DFT results

formula  system  functional  remark  Ga 2p3/2 core-level binding energy (CLBE, from the surface's pre-adsorption vacuum level, aligned to one measured peak) [eV]
hydroxylated monoclinic ZrO₂(1̄11) surface (4.5 bridging OH/nm²)  Ga atom (bonded to 3 C, and to O of the surface) of intact adsorbed GaEt3, coverage = 0.75/nm2  HSE06 ΔSCF on r2SCAN+rVV10 geometries  its lab check passed, but had no case like this; its calibration, in a metal, may not carry over; a bond of the surface opens  1120.61
(010)-oriented β-Ga₂O₃ with a hydroxylated surface (terminal OH: 5.8 × 10¹⁴ cm⁻², bridging OH: 5.8 × 10¹⁴ cm⁻²)  surface Ga atom (bonded to 5 O, and to O of the adsorbate; 1.8 Å below the adsorbate-free surface's top heavy atom) beside the adsorbed product of the step O-GaMe2* + N2O → O-GaMe(OMe)* + N2 (earlier: GaMe3 binds at O-H and loses Me as CH4), coverage = 0.73/nm2  HSE06 ΔSCF on r2SCAN+rVV10 geometries  its lab check passed, but had no case like this; its calibration, in a metal, may not carry over; the product may have lower forms  1122.51
clean GaAs(110) slab  surface Ga atom (bonded to 3 As, and to N of the adsorbate; 0.1 Å above the adsorbate-free surface's top heavy atom) beside the adsorbed product of the step SiH3(NiPr2) → SiH3* + NiPr2*, coverage = 0.74/nm2  HSE06 ΔSCF on r2SCAN+rVV10 geometries  its lab check passed, but had no case like this; its calibration, in a metal, may not carry over; the product may have lower forms  1121.64
amorphous Si₂N₂O terminated with 1.7 NH₂, 3.4 OH and 3.4 NH per nm²  Ga atom (bonded to 3 C, and to O of the surface) of intact adsorbed GaMe3, coverage = 0.85/nm2  HSE06 ΔSCF on r2SCAN+rVV10 geometries  its lab check passed, but had no case like this; one small patch, and a learned potential made the glass; the surface is metastable, as it has a lower form; its calibration, in a metal, may not carry over  1121.28